Formula & Symmetry & System & Method & Remark & Result \\
\hline
aminated m-HfO$_2$(001) with 3.8 bridging NH$_2$/nm² and 3.8 bridging OH/nm² & - & Cl atom (bonded to N of the surface) of reacted Cl2 (split into Cl (on Hf) and Cl (on N)), adsorbed at an areal density of 0.95/nm² & PBEsol ΔSCF on r2SCAN+rVV10 geometries & its lab check passed, but had no case like this; the surface is metastable, as it has a lower form; other products may be lower; less sure, as electrons probably drifted into a level that the hole pulls down & core-level Cl 2p3/2 binding energy (from the vacuum level of the adsorbate-free surface, calibrated to one measured line) 204.40 eV \\
conversion of H$_2$O$_2$ and Ti(OH)$_3$(NHTiF$_3$) to TiF$_3$(OOH) and Ti(OH)$_3$(NH$_2$) in an aqueous medium & - & pure water as a continuum only, non-dissociated solutes at 1 mol/L & PBE0-D3(BJ)/SMD//B3LYP-D4 & checked against only a few measurements & Gibbs energy of reaction at 25 °C -79.0 kJ/mol \\
amorphous In-Ga oxide (In:Ga = 1:5) & - & Ga atom (bonded to 4 O; 3.43 Å from the defect) at an O vacancy (charge 0; the missing O was bonded to 3 Ga; nearest metals Ga at 1.7 Å, Ga at 2.2 Å, Ga at 2.2 Å, Ga at 3.4 Å and Ga at 3.5 Å) & LAK on r2SCAN geometries & such values missed their lab check; a learned potential made the glass; includes a lasting rearrangement of the glass; the sign means little, as η is near 1 & quadrupole coupling C_Q of ⁷¹Ga -13.6 MHz \\
pristine (0001) facet of hexagonal-phase La$_2$O$_3$ & - & N atom (bonded to H and 2 Si, and to La of the surface) of intact adsorbed SiMe3(NHSiMe3), adsorbed at an areal density of 0.83/nm² & r2SCAN ΔSCF on r2SCAN+rVV10 geometries & not checked against measurements; a little less sure, as it converged slowly & core-level N 1s binding-energy shift (relative to N bonded to H and 2 Si in gaseous SiMe3(NHSiMe3)) -0.38 eV; final-state (screening) part of the N 1s shift (relative to N bonded to H and 2 Si in gaseous SiMe3(NHSiMe3)) -1.12 eV \\
Ir(111): BH$_2$OC(CF$_3$)(CHC(CF$_3$)(O))* -> BHOC(CF$_3$)(CHC(CF$_3$)(O))* + H* & - & - & optB88-vdW//rev-vdW-DF2 & the same calculation in rev-vdW-DF2 missed its lab check; a bond is so stretched that an adsorbate may be little more than its pieces; a lower, chelated state may have been missed; the path may not begin at the reactant's pose; no saddle was found on the path & energy of the proposed path's top above the adsorbed reactant 0.00 eV \\
gas-phase conversion of InH(CH$_3$)$_2$ to InH$_2$(CH$_3$) via protonolysis by H$_2$ with release of CH$_4$ & - & - & PBE0-D3(BJ)//ωB97X-D3(BJ) & the same calculation in ωB97M-V missed its lab check on activation energies & activation enthalpy at 298 K (from separated reactants, singlet path) 127.3 kJ/mol \\
amorphous phase of In-Ga-Zn-O with 2:1:3 cation stoichiometry & - & Zn atom (bonded to 4 O; 2.51 Å from the defect) at an O vacancy holding two H (charge +2; as one H on metal and a hydroxyl; the missing O was bonded to 2 In and 2 Zn; nearest metals In at 2.1 Å, In at 2.2 Å, Zn at 2.6 Å, Zn at 3.1 Å and Zn at 3.2 Å) & HSE06 on r2SCAN geometries & such values missed their lab check; a learned potential made the glass & quadrupole coupling C_Q of ⁶⁷Zn 23.8 MHz \\
the reaction H2* → 2 H* on Si-terminated CoSi2(111) precovered with 10.8 H per nm² & - & 1.12 nm² cell & r2SCAN+rVV10//rev-vdW-DF2 & not checked against measurements & reaction energy (each species adsorbed separately) -0.62 eV \\
amorphous phase of In-Ga-Zn-O with 4:2:3 cation stoichiometry & - & O atom (neighbours Zn at 1.92 Å (which has 3 O), Ga at 2.10 Å (5 O), In at 2.10 Å (5 O), In at 2.58 Å (6 O); 3.3 Å from the defect) at an O vacancy (charge 0; the missing O was bonded to 1 In, 1 Ga and 1 Zn; nearest metals Ga at 1.5 Å, In at 1.7 Å, Zn at 2.3 Å, In at 3.2 Å and Zn at 3.4 Å), spectral broadening 1 eV, measured ZnO peak used as the energy calibration standard & r2SCAN with a full core hole & such values missed their lab check; a learned potential made the glass & onset of the O K-edge absorption (where the cross-section reaches 0.25 Mb) 531.58 eV; centroid of the O K-edge absorption (over 528 to 548 eV) 538.18 eV; peak energy of the O K-edge absorption (1st of 3 peaks) 533.1 eV; peak energy of the O K-edge absorption (2nd of 3 peaks) 536.4 eV; peak energy of the O K-edge absorption (3rd of 3 peaks) 540.2 eV \\
metathesis reaction AlH$_2$(C$_2$H$_5$) + SiH$_4$ → AlH$_3$ + SiH$_3$CH$_2$CH$_3$ in the gas phase & - & - & transition-state theory with Eckart tunneling on CCSD(T)//ωB97X-D3(BJ) & not checked against measurements & log10 of the rate constant in cm³ molecule⁻¹ s⁻¹ (100 °C, high-pressure limit) -27.2; log10 of the rate constant in cm³ molecule⁻¹ s⁻¹ (200 °C, high-pressure limit) -24.4; log10 of the rate constant in cm³ molecule⁻¹ s⁻¹ (300 °C, high-pressure limit) -22.5; log10 of the rate constant in cm³ molecule⁻¹ s⁻¹ (400 °C, high-pressure limit) -21.1 \\
V_N defect in the interface region of HfO$_2$ on GaN(0001) & - & GaN side of interface 1, the Ga-face (0001) of GaN facing HfO$_2$, 4.1 Å in, 4 Ga neighbours & TASK & one site in one model; shallow levels aren't counted & stable charge with the Fermi level at the VBM of GaN 3 e; stable charge with the Fermi level at the CBM of GaN -1 e \\
polar orthorhombic (Pca21) ZrO2 with N on 1.56% of the anion sites and H on 1.56% of the anion sites & - & stress-free, Zr32O62NH cell, lowest unconstrained path found for polarization reversal in 32 formula units & HSE06 on r2SCAN+rVV10 geometries & - & theoretical band gap (at the transition state) 5.17 eV \\
pseudomorphic Al0.25Ga0.75N on GaN(0001) & - & N vacancy (charge +3; 6.1 Å into the Al0.25Ga0.75N from the interface at the Ga face (0001) of GaN; nearest its centre are Ga at 2.4 Å, Ga at 2.4 Å and Ga at 2.4 Å) in a stack & PBEsol on HSE06 geometries & atoms' shifts narrowly missed their lab check; one small model of the interface; the alloy is an ordered stand-in & initial-state Ga 2p binding-energy shift caused by the defect (mean over 3 atoms 2.4 Å from the defect's centre) 1.91 eV; initial-state Al 2p binding-energy shift caused by the defect (one atom 2.7 Å from the defect's centre) 1.44 eV; initial-state N 1s binding-energy shift caused by the defect (mean over 3 atoms 3.1 Å from the defect's centre) 0.90 eV; initial-state N 1s binding-energy shift caused by the defect (mean over 6 atoms 3.2 Å from the defect's centre, the lower in value of 2 sorts there) 1.22 eV; initial-state N 1s binding-energy shift caused by the defect (mean over 3 atoms 3.2 Å from the defect's centre, the higher in value of 2 sorts there) 1.29 eV; initial-state Al 2p binding-energy shift caused by the defect (one atom 3.2 Å from the defect's centre) 1.18 eV \\
HF-induced splitting of YF$_2$(H$_2$O)-OY(OH)$_2$(H$_2$O) (Y$_2$O$_3$ model cluster) at its Y–O bond under aqueous conditions & - & 3 added explicit waters, c(etchant) = 1 mol/L, via initial addition of the new group to the metal & PBE0-D3(BJ)/SMD//B3LYP-D4 & this method missed its lab check; the metal has fewer neighbors than in many solids, so may react far more easily than its film; the metal may hold too few waters; ωB97M-V's barriers on metals are below measured ones; forms with a further bridge, which can be much lower, were left out & Gibbs energy barrier at 25 °C (largest rise from the reactants or any minimum reached first) 24.5 kJ/mol; log10 of the Eyring rate per bond in s⁻¹ (25 °C, 1 mol/L of etchant) 8.5 \\
α-cristobalite SiO$_2$(101) at a hydroxyl coverage of 4.9 nm⁻² (one OH per silanol Si) & - & reaction O-La(iPrCp)2* + H2O + H2O → O-La(iPrCp)(OH)* + iPrCpH + H2O (co-reactant's ligand exchange; following O-H* + La(iPrCp)3 → O-La(iPrCp)2* + iPrCpH; the grafted La is bonded to two O and two OH of the surface), 1.63 nm² surface cell & r2SCAN+rVV10 & - & zero-point correction to the activation barrier (from the adsorbed state) -0.18 eV; zero-point correction to the transition-state energy (relative to the separated reactants) 0.04 eV; zero-point correction to the co-adsorption energy of both molecules before reaction 0.23 eV; zero-point correction to the reaction energy (from the separated reactants to the separated products) 0.04 eV \\
(100) surface of Si$_{0.5}$Ge$_{0.5}$ in the 2×1 reconstruction with one Cl at each end of every dimer & - & etch step H(g) → H (on the site's neighbour Ge), with the surface's Si-Ge parted (the first reaction of H• near the Si-Ge back bond of (*Ge)2SiCl2; once the site has reacted with 1 Cl2), near the site: one Ge that starts bonded to Si at 2.37, Si at 2.39, Si at 2.42 and Ge at 2.47 Å, 1.22 nm² cell & transition-state theory on RPBE//r2SCAN+rVV10 & r2SCAN+rVV10 missed its lab check on barriers; another bond may react more easily; includes the strain of a crowded layer; one random arrangement of the alloy; semilocal DFT tends to lower or remove radicals' barriers; the saddle may be that of another motion & log10 of the rate of crossing the barrier in s⁻¹ (from the gas at 1 Torr, per free site, 25 °C) 0.6; log10 of the rate of crossing the barrier in s⁻¹ (from the gas at 1 Torr, per free site, 250 °C) 2.6; log10 of the rate of crossing the barrier in s⁻¹ (from the gas at 1 Torr, per free site, 600 °C) 3.7 \\
Ru & P63/mmc & free-standing 1.17 nm thick (10-10) film, 10 atomic layers, both faces Ru-terminated and cut 0.78 Å above the next layer, with 8.7 F atoms/nm² adsorbed in an ordered layer on the top face & DFT-r2SCAN & magnetic here, unlike the bulk, perhaps spuriously & height of F above the film's highest atom 1.56 Å; shortest distance from adsorbed F to Ru 2.06 Å \\
zinc-blende ZnS & F-43m & Ag on Zn's site next to Al on Zn's site, charge 0 & DFT-r2SCAN & - & Bader charge of S (one atom 1.4 Å from the defect's centre) -1.17 e; Bader charge of S (mean over 2 atoms 3.0 Å from the defect's centre) -1.17 e; Bader charge of S (mean over 2 atoms 3.1 Å from the defect's centre) -0.91 e; Bader charge of Zn (mean over 4 atoms 3.3 Å from the defect's centre) 0.94 e; Bader charge of S (one atom 4.0 Å from the defect's centre) -1.17 e; Bader charge of S (one atom 4.2 Å from the defect's centre) -0.91 e \\
layered hexagonal BeO alloyed with Mg (41.7% of the cation sublattice), flat layers imposed & - & σ = 0, single SQS configuration, Be$_{28}$Mg$_{20}$O$_{48}$ & DFT-PBEsol & not checked against measurements & lattice constant a 3.068 Å; lattice constant c 4.381 Å \\
amorphous phase of In-Ga-Zn-O with 1:3:6 cation stoichiometry & - & O atom (bonded to 1 Ga and 2 Zn; 2.81 Å from the defect) at interstitial H (charge -1; as H on metal; nearest metals Zn at 1.6 Å, Zn at 1.8 Å, Ga at 2.5 Å, Zn at 3.1 Å and Zn at 3.3 Å) & LAK on r2SCAN geometries & such values missed their lab check; a learned potential made the glass; usually not the lowest form at this charge & quadrupole coupling C_Q of ¹⁷O -4.95 MHz \\
amorphous ternary oxide containing gallium and zinc in a mole ratio of 1 to 2 & - & O atom (bonded to 1 Ga and 2 Zn; 3.69 Å from the defect) at an O vacancy (charge +2; the missing O was bonded to 2 Ga and 2 Zn; nearest metals Zn at 2.1 Å, Ga at 2.2 Å, Ga at 2.5 Å, Zn at 2.6 Å and Zn at 3.1 Å) & DFT-r2SCAN & not checked against measurements; a learned potential made the glass; includes a lasting rearrangement of the glass; without the cell's charged background, about 0.2 eV higher per unit of positive charge; with the core hole its sign may differ & initial-state O 1s binding-energy shift (relative to its element's mean in the defect-free film) -0.17 eV; initial-state O 1s binding-energy shift (relative to the same atom without the defect) -0.02 eV \\
low-density amorphous InGaZnO$_4$ (4.75 g/cm³) & - & O atom (neighbours Ga at 1.82 Å (which has 4 O), Ga at 1.83 Å (4 O); 3.11 Å from the defect) at an O vacancy (charge 0; the missing O was bonded to 2 In, 1 Ga and 1 Zn; nearest metals Ga at 2.0 Å, Zn at 2.5 Å, In at 2.6 Å, In at 2.9 Å and Zn at 3.3 Å), spectral broadening 1 eV, measured ZnO peak used as the energy calibration standard & r2SCAN with half a core hole & not checked against measurements; a learned potential made the glass & peak cross-section of the O K-edge absorption (1st of 2 peaks) 1.21 Mb; peak cross-section of the O K-edge absorption (2nd of 2 peaks) 0.62 Mb \\
bare Ta(110) & - & C atom (in C14H17Ru; bonded to 3 C and Ru; one of 2 alike) of reacted Ru(EtCp)2 (split into C14H17Ru (on Ta) and H (on Ta)), coverage 0.81 per nm² & PBEsol ΔSCF on r2SCAN+rVV10 geometries & its lab check passed, but had no case like this; other products may be lower & core-level C 1s binding energy (from the Fermi level, calibrated to one measured line) 284.68 eV \\
bixbyite In$_2$O$_3$ & - & zinc-zirconium pair (Zn$_\text{In}$–Zr$_\text{In}$), ground-state configuration in each charge state & HSEsol & the pair may not be bound; the supercell may bias an open shell's anisotropy; not checked against measurements & lowest principal value of the elastic dipole (positive if it expands the crystal) (charge +2, Fermi level at the valence band top) -4.4 eV; middle principal value of the elastic dipole (positive if it expands the crystal) (charge +2, Fermi level at the valence band top) -2.8 eV; highest principal value of the elastic dipole (positive if it expands the crystal) (charge +2, Fermi level at the valence band top) 2.1 eV \\